First-principles data

splitting of Ge(OH)3-OSiH3 (model cluster for the oxide of SiGe) at its Ge–O bond with OH⁻ as the etchant in aqueous medium, explicit solvation by 6 further H2O, 1 mol dm⁻³ etchant, by an associative mechanism by LC-ωPBE-D3(BJ)/SMD//B3LYP-D4 (remark: this method missed its lab check; the change with temperature is unreliable) -> log10(k_Eyring/s⁻¹) per bond at 80 °C with 1 mol/L etchant 8.0
C6H6-precovered Mo(110) (1.7 C6H6 per nm²) with adsorbed CH3O, 1.75 nm² surface supercell by optB88-vdW//rev-vdW-DF2 (remark: the same calculation in rev-vdW-DF2 missed its lab check on clean surfaces) -> E_form (ref. CH4(g), H2O(g), H2(g)) -0.51 eV